Computed values

At the HSE06 hybrid DFT level, Si(110)/MoSi2(001) heterointerface with Al atoms occupying Si sites (1.59×10¹⁴ per cm²) (remark: the contact is strongly strained; the reference site may not be converged; an idealized interface; the same calculation in r2SCAN failed its lab check) shows a segregation energy (from the interior of Si) of -1.67 eV, a segregation energy (from the interior of MoSi2) of -0.63 eV and a partition energy (inside MoSi2 less inside Si) of -1.04 eV.
At the r2SCAN meta-GGA level, C_Si at the NiSi2(001)/Si(001) interface (1.69×10¹⁴ per cm²) (remark: another sort of site lies lower; an idealized interface; this method failed its lab check) shows a segregation energy (from the interior of Si) of -0.02 eV, a segregation energy (from the interior of NiSi2) of -2.41 eV, a partition energy (inside NiSi2 less inside Si) of 2.39 eV and a shift of the electron barrier (doped less clean) of 0.14 eV.
According to r2SCAN meta-GGA, Pt_Ni at the NiSi(001)/Si(001) interface (1.12×10¹⁴ per cm²) (remark: the contact is strongly strained; an idealized interface; this method failed its lab check) has a segregation energy (from the interior of NiSi) of -0.27 eV.
At the r2SCAN meta-GGA level, P substituting for Si at the TiC(111)/4H-SiC(0001) interface (0.76×10¹⁴ per cm²) (remark: the reference site may not be converged; an idealized interface; this method failed its lab check on Si and Ge) shows a segregation energy (from the interior of 4H-SiC) of -1.47 eV.
According to r2SCAN meta-GGA, Si(111)/WSi2(110) heterointerface with Bi atoms occupying Si sites (1.95×10¹⁴ per cm²) (remark: the contact is strongly strained; a lone dopant may differ; an idealized interface; this method failed its lab check) has a segregation energy (from the interior of Si) of -0.92 eV, a segregation energy (from the interior of WSi2) of -4.50 eV and a partition energy (inside WSi2 less inside Si) of 3.57 eV.
According to r2SCAN meta-GGA, substitutional N on the Si site at the C49-TiSi2(131)/Si(111) interface (1.3×10¹⁴ per cm²) (remark: another sort of site lies lower; a nearly equal site gives another shift; the reference site may not be converged; an idealized interface; this method failed its lab check) has a segregation energy (from the interior of Si) of -1.66 eV, a segregation energy (from the interior of C49-TiSi2) of -1.48 eV and a partition energy (inside C49-TiSi2 less inside Si) of -0.18 eV.
According to r2SCAN meta-GGA, Ti(0001)/4H-SiC(0001) contact with B substituted for Si at the interface (3.05×10¹⁴ per cm²) (remark: the reference site may not be converged; a lone dopant may differ; an idealized interface; this method failed its lab check on Si and Ge) has a segregation energy (from the interior of 4H-SiC) of -2.04 eV.
At the r2SCAN meta-GGA level, the sodium interstitial defect at the interface formed by Si0.5Ge0.5 on the (110) face of silicon (1.19×10¹⁴ per cm²) (remark: the alloy is an ordered stand-in) shows a segregation energy (from the interior of Si) of -0.27 eV, a segregation energy (from the interior of Si0.5Ge0.5) of 0.00 eV and a partition energy (inside Si0.5Ge0.5 less inside Si) of -0.27 eV.
At the r2SCAN meta-GGA level, Co substituting for Ni at the NiSi(010)/Si(001) interface (0.84×10¹⁴ per cm²) (remark: an idealized interface; this method failed its lab check) shows a segregation energy (from the interior of NiSi) of -0.08 eV and a shift of the electron barrier (doped less clean) of 0.00 eV.
At the r2SCAN meta-GGA level, Be_Ge or Be_Si at the Ge/Si(001) interface (1.69×10¹⁴ per cm²) shows a segregation energy (from the interior of Si) of -1.07 eV, a segregation energy (from the interior of Ge) of 0.24 eV and a partition energy (inside Ge less inside Si) of -1.31 eV.
According to r2SCAN meta-GGA, O in an interstitial position at the interface of a C54-phase TiSi2(311) film with Si(111) (0.43×10¹⁴ per cm²) (remark: the contact is strongly strained; an idealized interface; this method failed its lab check) has a segregation energy (from the interior of Si) of -0.74 eV and a segregation energy (from the interior of C54-TiSi2) of -1.83 eV.
At the HSE06 hybrid DFT level, Sb in place of Ge or Si at the interface of SiO2 on Si0.75Ge0.25(001) (1.66×10¹⁴ per cm²) (remark: the reference site may not be converged; an idealized interface; this method failed its lab check) shows a segregation energy (from the interior of Si0.75Ge0.25) of 0.15 eV.